Calculated properties

With PBEsol+U, we obtain for phosphorus substituting for oxygen (5-fold site) in ordered Ba0.5Sr0.5TiO3 (space group R3m) (1 in 18) (remark: doubtful) a total spin magnetic moment of the cell of 0.200 μB and a maximum site-projected spin moment of 0.065 μB.

Calculations on phosphorus substituting for carbon (site 1 of 2) in Si4C3Ge (space group I-42m) (1 in 12) with rSCAN (remark: doubtful: it includes the strain energy of another functional's geometry) yield a substitutional energy of 0.05 eV.

Calculations on the (11-20) surface of GaAlNAs (space group P3m1) (3.6 Å film) with DFT (r2SCAN) yield a conduction band minimum below the vacuum level of 3.02 eV.

With DFT-LDA, we obtain for Sc2InN3 (space group I4/mmm) a calculated bandgap energy of 0.36 eV.

With DFT (r2SCAN), we obtain for the (100) surface of NbNiAl2 (space group I-4m2) (3.8 Å film) (remark: doubtful) an electronic density of states near the Fermi level (within about 0.2 eV) of 0.465 states/eV per atom.

Calculations on Ba substituting for La in LaVGe3 (space group P63/mmc) (1 in 6) with DFT (PBEsol) yield an electronic density of states near the Fermi level (within about 0.4 eV) of 0.432 states/eV per atom.

With revPBE+D3(BJ), we obtain for Al2InGa3P6 (space group Cm) (remark: doubtful: the cell isn't fully relaxed) a directionally averaged hole effective mass (harmonic mean) of 0.279 m0 and an enthalpy of mixing ΔH_mix from the Cm end members InGaP2 and AlGaP2 of 4.512 meV/atom.

With DFT (PBEsol), we obtain for the C54 TiSi2(001) surface (space group Fddd) (6.4 Å film) an electron work function of 3.85 eV. In experiments on TiSi2 (Fddd), the work function is 3.95 eV.

With DFT (PBE), we obtain for the ordered Hf0.5Zr0.5N(110) surface (space group P4/mmm) (4.6 Å film) an electron work function of 2.77 eV.

Calculations on the Ba2N(11-20) surface (space group R-3m) (3.9 Å film) with DFT (PBEsol) yield an average nearest-neighbor distance of 2.479 Å, a film thickness measured between the outermost atomic centers of 2.352 Å and a minimum interatomic distance of 2.479 Å.

With DFT (PBEsol), we obtain for the CsCl-type RuTi(110) surface (12.9 Å film) an electron work function of 4.56 eV.

With DFT-LDA, we obtain for the (110) surface of zinc-blende ZnS (space group F-43m) (9.5 Å film) a calculated minimum vertical band gap of 2.338 eV. Measurements on bulk ZnS (zinc blende, F-43m) find a band gap of 3.68 eV (direct, bulk).